Calculated properties

Sn<sub>2</sub>GeSe<sub>6</sub> (C2/m, #12), freestanding sheet, 3-layer stack; vdW-DF-cx; ionization potential (IP): 5.86 eV
Janus PtSSe, freestanding sheet, thickness 1 layer; PBE+D3(BJ); energy of cleavage: 0.65 J m-2
high-temperature clinopyroxene LiCrSi<sub>2</sub>O<sub>6</sub>; r²SCAN; lattice parameter along the a axis: 9.574 Å; cell length b: 8.604 Å; unit-cell edge length c: 5.286 Å
elemental silicon(001) slab, 8.2 Å film with H-terminated surfaces; r²SCAN+rVV10; CBM depth below vacuum: 3.62 eV
Cs<sub>2</sub>NF (Imm2, #44); r²SCAN (remark: doubtful: it includes the strain energy of another functional's geometry); enthalpy of formation: -0.39 eV atom⁻¹
rock-salt ScBi (Fm-3m), (001) surface, 18.0 Å film; PBE; work function Φ: 4.14 eV
orthorhombic platinum monosilicide(010) slab (Pnma, #62), 5.4 Å thick; r²SCAN; mean nearest-neighbour (NN) spacing: 2.378 Å; z<sub>max</sub> − z<sub>min</sub> of the slab's atomic positions: 3.484 Å; minimum interatomic distance: 2.364 Å
TaSiC<sub>2</sub> (R3m, #160); MACE-MPA-0 (machine-learned potential); enthalpy of formation: 0.05 eV atom⁻¹
MnPtSe3S, sheet; WC; largest on-site spin moment: 2.982 Bohr magnetons
rutile germanium(IV) oxide(101) slab (P4<sub>2</sub>/mnm, #136), 12.1 Å thick; HSE06@PBE; CBM depth below vacuum: 5.01 eV
InGaS2 (R3m), sheet, 1 layer; PBEsol (remark: doubtful); ionization potential (IP): 6.54 eV
Cs2CaHgF6 (Fm-3m); PW91; computed VBM–CBM gap: 3.71 eV
AgCuIn4 (I422), Mg substituting for Ag, 25% Mg; r²SCAN; doped-site bond distance d<sub>avg</sub>, averaged over the 10 nearest neighbours: 2.900 Å; relative change in volume per atom: 0.926 %
aluminium antimonide(110) slab, 8.7 Å thick; vdW-DF-C09 (remark: doubtful: it includes the strain energy of another functional's geometry); E<sub>surf</sub>: 0.76 J m-2
ordered PbS<sub>0.4</sub>Se<sub>0.6</sub> (C2/m, #12), bismuth dopant on a lead site (BiPb) (next to 3 S and 3 Se), 1 of 15 replaced; PBEsol; computed widest band gap in the vicinity of the Fermi level: 0.249 eV; computed energy separation between the highest filled and lowest empty states: 0.000 eV
1T-stannic selenide (P-3m1, #164), freestanding sheet, thickness 1 layer; HSE06@PBE; computed VBM–CBM gap: 1.36 eV [expt.: SnSe2 (P-3m1): band gap 1.0 eV (n-type)]
InAlSb2 (P3m1), (11-20) surface, 6.7 Å film; SevenNet-l3i5 (machine-learned potential); E<sub>surf</sub>: 0.34 J m-2
lanthanum lutetium oxide(11-20) slab (P3m1, #156), 3.8 Å thick; PBE0@PBE; CBM depth below vacuum: 1.03 eV
ordered Mg<sub>0.5</sub>Zn<sub>0.5</sub>Se(11-20) slab (P3m1, #156), 6.1 Å thick; PET-OMAD-S (machine-learned potential); E<sub>surf</sub>: 0.40 J m-2
Ir<sub>2</sub>Co(100) slab (Immm, #71), 6.7 Å thick; PET-OMat-S (machine-learned potential); E<sub>surf</sub>: 2.63 J m-2
ordered W<sub>0.8</sub>Mo<sub>0.2</sub> (Fmmm, #69); optB88-vdW; electronic density of states near the Fermi level (within about 0.2 eV): 0.489 states/eV per atom
H2Cd2O2BrCl (P3m1), (11-20) surface, 3.7 Å film; r²SCAN; ionization potential (IP): 7.71 eV
MnP-type chromium(III) phosphide(100) slab (Pnma, #62), 5.3 Å thick; PBE (remark: doubtful); electronic density of states near the Fermi level (within about 0.2 eV): 1.089 states/eV per atom
Zr<sub>3</sub>N<sub>2</sub> (R-3c, #167); LDA; electronic density of states near the Fermi level (within about 0.2 eV): 0.417 states/eV per atom